Calculated properties

With SevenNet-0 (machine-learned potential), we obtain for V2GaC MAX phase ((0001) in-plane biaxial strain of -1.5%) a strain energy of 3.788 meV/atom and a direction-averaged in-plane stress σip (positive for tension) of -3.446 GPa.
Calculations on Hf3TaN [Pm-3m] with hybrid DFT (HSE06) yield a B0 of 175 GPa.
Calculations on BGa3Al4N8 [P3m1] with PET-MAD-S 1.6 (machine-learned potential) (remark: without LO-TO splitting) yield a highest Γ-point phonon frequency of 1133 cm^-1.
Calculations on ordered Ta2.5Nb1.5Pt [Amm2] with DFT (LDA) (remark: doubtful: it includes the strain energy of another functional's geometry) yield an E_form of -0.21 eV per atom.
Calculations on Al3GaP2As2 [Amm2] with DFT (LDA) yield an average electronic part of the relative permittivity of 9.769 and a mean long-wavelength refractive index of 3.126.
Calculations on MgTe [R-3m] ((0001) in-plane biaxial strain of +1%) with r2SCAN+D4 yield a strain energy of 1.688 meV/atom and a direction-averaged in-plane stress σip (positive for tension) of 0.803 GPa.
With hybrid DFT (HSE06), we obtain for Ge2ScSbSe5 [R3m] a calculated direct gap Eg,dir of 0.326 eV.
With DFT-PBEsol, we obtain for Sn2SiGeSe6 [R3] a mass per unit volume of 5.596 g/cc, a mean NN distance of 2.555 Å, a length of lattice vector a of 6.603 Å, a unit-cell edge length c of 19.14 Å, an average distance from Ge to its 6 nearest neighbors of 2.634 Å and an average distance from Si to its 6 nearest neighbors of 2.486 Å.
Calculations on Mo2Ag2Cu [I4mm] (pressure: 8 GPa) with optB88-vdW yield a mean density of states in a window of roughly ±0.2 eV centred on EF of 0.678 states/eV per atom.
With DFT (r2SCAN), we obtain for Cd2ZnSeTe2 [C222] an E_form of -0.51 eV per atom.
Calculations on ordered In0.25Al0.75Se [P63mc] (pressure: 3 GPa) with HSE06+D3(BJ) yield a V/N of 23.1 Å³ per atom.
Calculations on SnPtS2Se2 [P-6m2] with r2SCAN+rVV10 yield a mass per unit volume of 6.776 g/cc, a mean NN distance of 2.593 Å, a length of lattice vector a of 3.634 Å, a unit-cell edge length c of 11.48 Å and an average Pt-site bond length (6 nearest neighbors) of 2.539 Å.